When Sr6Mg3ZnCu2 (Cmmm) is calculated with HSE06, the formation energy from the elements is -0.01 eV atom⁻¹.
When HfRuGa5 (P4/mmm) is calculated with r2SCAN+rVV10, the formation energy from the elements is -0.41 eV atom⁻¹.
When AuAl2S3I (Cm) is calculated with PET-MAD-S 1.6 (machine-learned potential), the formation energy from the elements is -0.89 eV atom⁻¹.
When MgCu2SiSTe3 (Cm) is calculated with MACE-MPA-0 (machine-learned potential), the formation energy from the elements is -0.38 eV atom⁻¹.
When PtRh2 (Cmcm) is calculated with TM (remark: doubtful: it includes the strain energy of another functional's geometry), the formation energy from the elements is 0.05 eV atom⁻¹.
We ran HSE06 on HgCd4SSe4 (R3m) and found that its formation energy from the elements is -0.68 eV atom⁻¹.
When InY2AlN4 (I-4) is calculated with LDA, the formation energy from the elements is -1.28 eV atom⁻¹.
We ran LDA on Cd2Hg2Zn3Te7 (R3m) (remark: doubtful: it includes the strain energy of another functional's geometry) and found that its formation energy from the elements is -0.15 eV atom⁻¹.